r2SCAN run on Mg5CuIn4 (#123) finished: optical reflectivity R at 450 nm = 79 %, optical reflectivity R at 550 nm = 84 %, optical reflectivity R at 633 nm = 85 %, optical reflectivity R at 650 nm = 85 %
r2SCAN run on RhCu2Au (#123) finished: optical reflectivity R at 450 nm = 61 %, optical reflectivity R at 550 nm = 64 %, optical reflectivity R at 633 nm = 65 %, optical reflectivity R at 650 nm = 66 %
r2SCAN run on YPd5Ag2 (#139) finished: optical reflectivity R at 450 nm = 51 %, optical reflectivity R at 550 nm = 57 %, optical reflectivity R at 633 nm = 57 %, optical reflectivity R at 650 nm = 57 %
r2SCAN run on Sr2Au3InAl4 (P-4m2) finished: optical reflectivity R at 450 nm = 50 %, optical reflectivity R at 550 nm = 60 %, optical reflectivity R at 633 nm = 63 %, optical reflectivity R at 650 nm = 63 %